DFT results

SbFeO3 (space group R3c), ISPIN = 1 by LDA → lattice constant a 5.325 Å, lattice constant c 12.63 Å, density 7.245 g/cm³, mean distance to the nearest neighbour 1.957 Å
tausonite (SrTiO3), +1% axial strain in the [001] direction by GW (G0W0@PBE) → calculated band gap 3.15 eV [lab value: unstrained SrTiO3 (cubic perovskite, Pm-3m): band gap = 3.2 eV]
InGaAl2Sb4 (space group P1), ordering with P1 symmetry, 50% of pairs unlike by PBE → volume 31.6 Å³/atom
1T-PdTe2, [1-100], [0001] shear strain component = +3.38% by TPSS → density of states within about 0.2 eV of the Fermi level 0.481 states/eV per atom, energy relative to the unstrained cell 1.440 meV/atom, shear stress 0.605 GPa